Relaxed structures from a DFT study of these cases:
- rock-salt BeO; stress-free
- BeO (Fm-3m)
- wurtzite BeO; stress-free

They can include metastable forms, forms that only their symmetry keeps from distorting, and reference structures, such as a clean host or a free molecule. Many lattices were held, and may come from another functional. Learned potentials proposed many of the starting structures, and made any amorphous part.

A crystal, started in the rock salt structure (BeO), relaxed in PBEsol with the lattice free:
{"group": "I4mm", "cell": {"a": 2.458, "c": 4.159}, "sites": [["Be", "2a", 0, 0, 0.0502], ["O", "2a", 0, 0, 0.4498]]}
